DFT results

Task: estimate the RPBE result for a (001) slab of Pt-Au compound PtAu [P4/nmm] (slab: large).
Answer: O adsorption energy (RPBE) 2.84 eV, OH adsorption energy using the revised PBE functional of Hammer, Hansen and Nørskov 1.15 eV and RPBE adsorption energy difference ΔE_O − ΔE_OH 1.69 eV

Task: estimate the DFT-r2SCAN result for Sc2AgZn16 [R3m].
Answer: enthalpy of formation -0.21 eV/atom

Task: estimate the DFT-r2SCAN result for AgAsSe [Pnma].
Answer: computed E_gap 0.00 eV

Task: estimate the DFT-r2SCAN result for the (101) surface of V8N [P42/mnm].
Answer: surface energy σ 3.03 J m-2

Task: estimate the DFT-r2SCAN result for the neutral Mn vacancy in tantalum manganese germanide (TaMnGe) [P-62m].
Answer: M_tot(with vacancy) − M_tot(pristine) 3.27 μ_B

Q: What does DFT-r2SCAN give for the Gd-Lu-Ni compound Gd2LuNi9 [R3m]?
A: The magnetic moment is 0.16 μB/atom.

Q: What does DFT-r2SCAN give for a (10-10) slab of Ta-Fe-Al compound Ta3Fe8Al [P3m1]?
A: The surface energy σ is 2.67 J m-2.

Q: What does DFT-HSE06 give for Cu2CdSiO4 [Pc]?
A: The computed E_gap is 1.37 eV.

Q: What does DFT-HSE06 give for Zn24InGa23O24N24 [Cm]?
A: The computed E_gap is 1.76 eV.

Task: estimate the DFT-PBEsol result for L12 TiCo3 [Pm-3m].
Answer: D_calc 8.50 g/cm³, energy relative to the most stable decomposition products -24 meV per atom and electronic DOS g(EF) 1.28 per eV per atom

Task: estimate the r²SCAN+rVV10 result for the La-Ru compound La4Ru [Pnma].
Answer: rigidity modulus 15 GPa and Young's modulus of elasticity 38 GPa

Q: What does r²SCANh give for YGa11Al4P16 [I-42m] (no spin)?
A: The cell volume per atom is 20.9 A^3/atom.